Calculated properties

| formula | space group | theory | volume per atom [Å³ per atom] |
|---|---|---|---|
| NdBiCuO4 | I4mm | vdW-DF3-opt2 | 13.9 |
| Rb2Mn3O2(SeO3)2 | C2 | r²SCAN | 16.7 |
| LiTaN2 | R-3m | GGA-PBE | 10.6 |
| RbAgF4 | I4/mcm | r²SCAN | 18.2 |